Computed values

rev-vdW-DF2 gives the band of the O-H stretch of OH bonded to Ru and Si (one mode per cell) at the reacting site before the step O-Ru(C5H5)* + HCOOH → O-Ru(O2CH)* + CpH (earlier: RuCp2 binds at O-H and loses Cp as CpH) on α-cristobalite SiO2(101) with 4.9 single silanols per nm² (1.6 nm² cell) (remark: not checked against measurements) an IR intensity per cell from the dynamic dipole normal to the surface of 6.5 km/mol.